First-principles data

Formula, Symmetry, System, Theory, Result
Hf₂As₃, P4/nmm, -, r2SCAN+rVV10, cell volume per atom 19.5 Å3/atom
Zr₄HfThGe₂O₁₆, P2, temperature: 300, DFT-HSE06, "κL along the highest-κL direction (BTE, HSE06, 300 K) 2.64 W/(m·K); κL,avg (300 K, isotopically pure, BTE, HSE06) 2.20 W/(m·K); four-phonon scattering fraction for heat-carrying phonons at 300 K (BTE, HSE06) 13.6 %; MFP below which phonons contribute 50% of κ_lat at 300 K (HSE06, BTE) 4.0 nm; 300 K lattice thermal conductivity (LTC) along a from the Peierls–Boltzmann equation using HSE06 2.64 W/(m·K); b-axis lattice thermal conductivity at 300 K (HSE06, phonon BTE) 2.37 W/(m·K)"